crystal & space group & system & theory & remark & result \\
\hline
C4H10N2O4 & Pccn & (010) in-plane biaxial strain of +1% & r2SCAN+D3(BJ) & - & strain-induced change in total energy 0.146 meV atom⁻¹; direction-averaged in-plane stress σ_ip (positive for tension) 0.287 GPa \\
Fe3Pd5 & P4/mmm & -1.6% strain applied along the [100] axis & MEAM (force field) & - & strain-induced change in total energy 2.212 meV atom⁻¹; axial stress under uniaxial loading (tensile positive) -3.311 GPa \\
Ge & P43212 & +1% biaxial strain in the (001) plane, other dimensions held & Tersoff (force field) & - & strain-induced change in total energy 1.691 meV atom⁻¹; direction-averaged in-plane stress σ_ip (positive for tension) 1.225 GPa \\
TiVWCo9 & R3m & (11-20) in-plane biaxial strain of -2.4% & DFT (r2SCAN) & doubtful & strain-induced change in total energy 22.00 meV atom⁻¹ \\
SrPdBr6 & R-3 & +1% strain applied along the [1-100] axis & DFT (LDA) & - & strain-induced change in total energy 0.189 meV atom⁻¹; axial stress under uniaxial loading (tensile positive) 0.218 GPa \\
NaIn4I5 & R-3m & (0001) in-plane biaxial strain of +1.2% & r2SCAN+rVV10 & - & strain-induced change in total energy 0.447 meV atom⁻¹; direction-averaged in-plane stress σ_ip (positive for tension) 0.151 GPa \\
Ti6W5Al & Immm & +1.5% strain applied along the [100] axis & PET-OMat-S (machine-learned potential) & - & strain-induced change in total energy 0.877 meV atom⁻¹; axial stress under uniaxial loading (tensile positive) 1.220 GPa \\
WTiS2Se2 & P-6m2 & (0001) in-plane biaxial strain of -1.2% & r2SCAN+D3(BJ) & - & strain-induced change in total energy 4.345 meV atom⁻¹; direction-averaged in-plane stress σ_ip (positive for tension) -2.841 GPa \\
Zr3TiC2Sn2 & P3m1 & +2.4% uniaxial strain along [11-20] & PET-OMAD-S (machine-learned potential) & - & strain-induced change in total energy 5.282 meV atom⁻¹; axial stress under uniaxial loading (tensile positive) 4.193 GPa \\
half-Heusler YNiBi & - & (001) in-plane biaxial strain of -1% & optB88-vdW & - & strain-induced change in total energy 2.898 meV atom⁻¹; direction-averaged in-plane stress σ_ip (positive for tension) -2.082 GPa \\
BaCaAl4Se4Te4 & C222 & ε = +1.5% along [010], all other strain components zero & PET-OMAD-S (machine-learned potential) & - & strain-induced change in total energy 0.878 meV atom⁻¹; axial stress under uniaxial loading (tensile positive) 0.621 GPa \\
PtAgCuAl & Pmmm & +1.6% (001) biaxial strain, out-of-plane dimension fixed & EAM (force field) & doubtful: it relaxed to a cell whose proportions differ from the given one's by over 8% & strain-induced change in total energy 6.287 meV atom⁻¹; direction-averaged in-plane stress σ_ip (positive for tension) 4.033 GPa \\
ScNiGa & P-62m & -1.5% uniaxial strain along [1-100] & PET-OMat-S (machine-learned potential) & - & strain-induced change in total energy 1.228 meV atom⁻¹; axial stress under uniaxial loading (tensile positive) -1.635 GPa \\
RbLiSe & P4/nmm & -2.4% strain applied along the [100] axis & rev-vdW-DF2 & - & strain-induced change in total energy 1.885 meV atom⁻¹; axial stress under uniaxial loading (tensile positive) -0.965 GPa \\
YPd2Al & P63/mmc & (0001) in-plane biaxial strain of +2% & PET-OMAD-S (machine-learned potential) & - & strain-induced change in total energy 8.657 meV atom⁻¹; direction-averaged in-plane stress σ_ip (positive for tension) 3.778 GPa \\
Pb3SnSe3Te & Amm2 & -3% (001) biaxial strain, out-of-plane dimension fixed & DFT (r2SCAN) & - & strain-induced change in total energy 20.75 meV atom⁻¹; direction-averaged in-plane stress σ_ip (positive for tension) -3.955 GPa \\